SrPbPt2F12 [#166] was studied in SevenNet-0 (machine-learned potential), where its mixing enthalpy with respect to R-3m PbPtF6 and R-3m SrPtF6 equals -0.862 meV per atom.